{"formula": "TlPbAcSe6", "sg": "I4cm", "xc": "r2SCAN", "net moment [μB per atom]": 0.0}
{"formula": "ZnIn2SnN4", "sg": "P-42m", "xc": "r2SCAN", "net moment [μB per atom]": 0.0}
{"formula": "LaCu4Zn", "sg": "Cmmm", "xc": "r2SCAN", "net moment [μB per atom]": 0.0}
{"formula": "BeBr2", "sg": "Ibam", "xc": "r2SCAN+rVV10", "net moment [μB per atom]": 0.0}